Simulation summary

[ωB97X-D3(BJ)] transition state for gas-phase ligand exchange between SiHCl3 and Al(C2H5)3 to give SiHCl2CH2CH3 and Al(C2H5)2Cl, singlet path: magnitude of ν_imag = 58 1/cm, Hirshfeld group charge Q of the atoms originating from the first reactant = -0.08 e
[DFT (r2SCAN)] low-density amorphous InGaZnO4 (4.75 g/cm³), O atom (bonded to 2 In, 1 Ga and 1 Zn; 3.52 Å from the defect) at interstitial H (charge +1; as a hydroxyl; nearest metals Ga at 2.5 Å, In at 2.8 Å, In at 2.9 Å, In at 3.0 Å and In at 3.0 Å) (remark: such values missed their lab check; a learned potential made the glass; includes a lasting rearrangement of the glass): electric quadrupole coupling constant C_Q of the O-17 nucleus = -1.03 MHz, quadrupole asymmetry parameter η = 0.39
[r²SCAN+rVV10] a free-standing (110) film of 8 cation layers cut from monoclinic (P21/c) HfO2, in-plane lattice relaxed, with areas as cut, bare (remark: not checked against measurements; the k-mesh can miss a band edge): bulk-referenced electron affinity (average of the two surfaces) = 1.69 eV
[r²SCAN+rVV10 on rescaled rev-vdW-DF2 geometries] Ti in place of one Ni atom 3.8 Å below the Si-terminated NiSi2(111) surface (remark: the same calculation in rev-vdW-DF2 missed its lab check on pure metals; a whole plane shifted sideways, so it may depend on the slab's size): Ti-on-Ni substitutional formation energy E_form with chemical potentials from the elemental solids (Ni ferromagnetic) = 2.28 eV
[RPBE//rev-vdW-DF2] cyclo[C(CHCH)CH(O)CHCHCHCH]* + O* → cyclo[C(CHC)CH(O)CHCHCHCH]* + OH* on Ru(10-11) (remark: not checked against measurements): reaction energy with each species adsorbed separately = 0.17 eV
[RPBE//r²SCAN+rVV10] amorphous SiO2 surface with an OH density of 4.1 nm⁻², etch step (*O)3SiF + HCl(g) → (*O)2SiClF + *OH (HCl breaking the Si-O back bond), at a site where one Si atom starts bonded to F at 1.59, O at 1.60, O at 1.63, O at 1.63 Å, 1.45 nm² cell (remark: r2SCAN+rVV10 missed its lab check on barriers; one patch of a glass that a learned potential made; one site of one small amorphous model; the reference surface relaxed to a lower form; the surface is metastable, as it has a lower form): reaction barrier with respect to the adsorbed reactant = 1.36 eV, transition state energy with respect to the separated reactants = 1.34 eV, barrier height for the reverse reaction = 1.39 eV
[RPBE at r²SCAN's lattice] diamond cubic Si in No. 227, C_i-Al_Si pair, charge 0, C2v symmetry, local vibrational mode: the 2nd highest of 3, shared by the defect's C and Al: ω_harm (64-site cell, 1 k-point) = 726 1/cm
[DLPNO-CCSD(T)/CBS//B3LYP-D4 plus ωB97M-V/SMD solvation with no outer waters and a literature proton hydration energy] the aqueous equilibrium C5H9NO2 ⇌ C5H8NO2⁻ + H⁺, ligand, in any protonation state: L-prolinate (remark: the same calculation in ωB97M-V/SMD missed its lab check; the method's mean absolute error on like measurements is 3.2 log units): acid dissociation constant (pKa) at 25 °C = 13.3
[DFT (r2SCAN)] amorphous In-Ga oxide (In:Ga = 3:1), O atom (bonded to 2 In and 1 Ga; 3.75 Å from the defect) at interstitial H (charge -1; as a hydroxyl; nearest metals In at 2.6 Å, Ga at 2.8 Å, Ga at 2.8 Å, In at 2.9 Å and Ga at 3.0 Å) (remark: such values missed their lab check; a learned potential made the glass; it may ionize in a larger cell; metals trap two of the electrons, and in HSE06 such forms are almost never as stable as charge +1): electric quadrupole coupling constant C_Q of the O-17 nucleus = 5.14 MHz, quadrupole asymmetry parameter η = 0.36
[rev-vdW-DF2] reaction Mo(N(CH3)2)* + H* → Mo* + HN(CH3)2* on Mo(111) (remark: this method puts whole depositions too far uphill): reaction energy with each species adsorbed separately = 0.84 eV
[harmonic transition-state theory on optB88-vdW//rev-vdW-DF2] H atom transfer from adsorbed AlH(CH3)Cl to the Al-terminated θ-CuAl2(001) surface, leaving Al(CH3)Cl* (remark: the same calculation in rev-vdW-DF2 missed its lab check on barriers): log10 k_fwd (s⁻¹) at 200 °C = 8.1, log10 k_fwd (s⁻¹) at 300 °C = 9.0, log10 k_fwd (s⁻¹) at 400 °C = 9.6, log10 of the reverse rate constant in s⁻¹ at 300 °C, per site at unit coverages = 9.9, log10 of the reactive sticking probability at 300 °C = 0.0
[DD-r²SCAN] 4H-SiC, N_i, net spin 1 μB at charge 0 and 0 μB at charge -1, in a metastable form at charge -1: ε(0/-) − E_v = 2.60 eV, E_c − ε(0/-) = 0.90 eV
[transition-state theory on r²SCAN+rVV10] amorphous Si3N4 surface with 4.3 NH2 nm⁻² and 4.3 NH nm⁻², PCl3 adsorbed, 1.16 nm² cell (remark: not checked against measurements; one patch of a glass that a learned potential made; the adsorbed molecule has a nearly broken bond; the slab has a lower form): activation energy of non-dissociative desorption at 250 °C (Arrhenius) = 0.78 eV, base-10 logarithm of the Arrhenius A factor for non-dissociative desorption in s⁻¹ at 250 °C = 16.9, log10[k_des,mol (s⁻¹)] at 150 °C = 7.6, log10[k_des,mol (s⁻¹)] at 250 °C = 9.4, log10[k_des,mol (s⁻¹)] at 350 °C = 10.6, log10[k_des,mol (s⁻¹)] at 450 °C = 11.4
[TASK on r²SCAN geometries] Ge-doped InAs (F-43m, 6.25% of In sites substituted, 1.1×10²¹ cm⁻³), periodic array of neutral dopants, at the undoped r2SCAN+rVV10 lattice, no spin-orbit coupling (remark: not checked against measurements): electron–dopant scattering potential (rms matrix element × cell volume) for states 1.03 Å⁻¹ apart and 1.19 eV from the band edge = 140 eV Å³